First-principles data

| Formula | Symmetry | System | Method | Remark | ΔE_sub [eV] |
|---|---|---|---|---|---|
| Co2ZrSi2 | I4/mmm | In substituting for Si, 1 in 10 | PET-MAD-S 1.6 (machine-learned potential) | - | 3.10 |
| cubic CoPt3 | Pm-3m, #221 | Hf(Co), 1 in every 8 substituted | DFT-r2SCAN | - | -3.72 |
| tetragonal LaRhPdGa2 | I-4m2, #119 | Au(Pd), 1 in every 5 substituted | PET-MAD-S 1.6 (machine-learned potential) | doubtful: it relaxed to a cell whose proportions differ from the given one's by over 8% | 0.50 |
| Pb5SnS5Se | P3m1 | Bi substituting for Sn, 1 in 4 | SevenNet-0 (machine-learned potential) | - | 0.18 |